With r²SCAN+rVV10, we obtain for triclinic CuMo₂Cl₇ (No. 2) a theoretical band gap E_g of 1.36 eV.

With r2SCAN, we obtain for hexagonal Ta₇Co₃ (No. 191) a theoretical band gap E_g of 0.00 eV.

With r2SCAN, we obtain for MnPO4 (C2/c) a theoretical band gap E_g of 1.16 eV.

Calculations on cubic cesium hexafluorosilicate (No. 225) with r²SCAN0 yield a theoretical band gap E_g of 10.69 eV.

With r²SCAN+U, we obtain for monoclinic Li₂Ni₃O₅ (No. 12) a theoretical band gap E_g of 0.00 eV.

With r2SCAN, we obtain for tetragonal MgPb₅ (No. 87) a theoretical band gap E_g of 0.00 eV.

With r²SCANh, we obtain for bütschliite K₂Ca(CO₃)₂ a theoretical band gap E_g of 6.05 eV.

With r²SCAN+rVV10, we obtain for rhombohedral Cs₂La₃SbTe₄ (No. 166) a theoretical band gap E_g of 1.03 eV.

Calculations on monoclinic Zn₄Ni₃Co₂Se₉ (No. 5) with r2SCAN yield a theoretical band gap E_g of 0.28 eV.

Experiment gives Nd2Te3 (phase not stated) a band gap of 0.8 eV. With HSEsol, we obtain for orthorhombic neodymium(III) telluride (No. 62) (remark: 4f levels left out) a theoretical band gap E_g of 0.26 eV.

Calculations on Pd3As5Br21 (P-1) with HSE06 yield a theoretical band gap E_g of 2.00 eV.

Calculations on monoclinic Ba₂LaNbO₆ (No. 14) with HSE06 yield a theoretical band gap E_g of 4.59 eV.